Calculated properties

compound & symmetry & case & functional & net spin on all the C atoms [electrons] & net spin on all the Hg atoms [electrons] \\
\hline
C (carbon) & Fd$\bar{3}$m, #227 & $\mathrm{Hg_{C}}$ defect, q = +1, S = 3/2, approximately T$_{d}$ symmetry & HSE & 2.62 & 0.38 \\